Computed values

Cu4TiSe4 (space group P-42m) by DFT-PBE -> heat of formation -0.48 eV atom⁻¹
HgIr (space group P4/mmm) by DFT-r2SCAN -> heat of formation 0.64 eV atom⁻¹
FeLi2O4 (space group I-42d) by r2SCAN+U -> heat of formation -1.37 eV atom⁻¹
CdLa2Sb4 (space group P-4m2) by r2SCAN+rVV10 -> heat of formation -0.93 eV atom⁻¹
C4HfTa2U (space group P63/mmc) by DFT-r2SCAN -> heat of formation -0.54 eV atom⁻¹
BLiSi (space group Pnma) by DFT-HSE06 -> heat of formation -0.08 eV atom⁻¹
B2Ir3Zr (space group P6/mmm) by DFT-PBE -> heat of formation -0.59 eV atom⁻¹
Sc3GaO6 (space group Pna21) by DFT-HSE06 -> heat of formation -3.27 eV atom⁻¹
LaOs4P4Y (space group Cmmm) by DFT-r2SCAN -> heat of formation -0.83 eV atom⁻¹
Rb2CuCl6 (space group C2/c) by DFT-r2SCAN -> heat of formation -1.25 eV atom⁻¹
CoGePr (space group I41md) by DFT-PBE -> heat of formation -0.52 eV atom⁻¹
F4KTl (space group P3121) by DFT-HSE06 -> heat of formation -2.25 eV atom⁻¹
Cr4S8Si (space group F-43m) by DFT-r2SCAN -> heat of formation -0.93 eV atom⁻¹
N2SZr2 (space group P-3m1) by DFT (LDA) -> heat of formation -1.98 eV atom⁻¹
YHf4N5 (space group P63/mmc) by DFT-r2SCAN -> heat of formation -1.85 eV atom⁻¹
In3MgNi2Sn2 (space group Amm2), spin polarisation off by DFT-r2SCAN -> heat of formation -0.14 eV atom⁻¹
Mg13Pb5Tl (space group P3m1) by DFT-r2SCAN -> heat of formation -0.12 eV atom⁻¹
Ca3O6Te (space group R-3) by DFT-r2SCAN -> heat of formation -2.62 eV atom⁻¹
Cs3BO3 (space group P63/m) by r2SCAN+rVV10 -> heat of formation -2.07 eV atom⁻¹
Br2IV (space group Cmcm) by r2SCAN+rVV10 -> heat of formation -0.98 eV atom⁻¹
AlW2 (space group P-3m1), spin polarisation off by DFT-PBE -> heat of formation 0.00 eV atom⁻¹
P2NBr7 (space group C2/m) by r2SCAN+rVV10 -> heat of formation -0.34 eV atom⁻¹
Fe4Ni3O12Y (space group Im-3) by DFT-r2SCAN -> heat of formation -1.64 eV atom⁻¹
CsHSe (space group P4/nmm) by DFT-r2SCAN -> heat of formation -0.85 eV atom⁻¹; vs measured: CsHSe (Pm-3m): formation enthalpy = -36.7 kcal/mol (298 K)
LiBaBi (space group P-62m) by r2SCAN+rVV10 -> heat of formation -0.98 eV atom⁻¹
CaFe3Ti4O12 (space group Im-3) by r2SCAN+U -> heat of formation -2.78 eV atom⁻¹
Na2S2Zn (space group Ibam) by HSEsol -> heat of formation -1.11 eV atom⁻¹
LiTa2O5(OH) (space group P1) by r2SCAN+rVV10 -> heat of formation -2.73 eV atom⁻¹
Al2NbTi (space group P4/mmm) by DFT-r2SCAN -> heat of formation -0.43 eV atom⁻¹
BHfIr (space group Pnma) by DFT-r2SCAN -> heat of formation -0.85 eV atom⁻¹
AsCoKO4 (space group P63) by r2SCAN+U -> heat of formation -1.66 eV atom⁻¹
B4ThY (space group P6/mmm) by DFT-r2SCAN -> heat of formation -0.56 eV atom⁻¹